DFT results

W2TeO9 (Cmmm) / HSE06@PBE / computed band gap 2.28 eV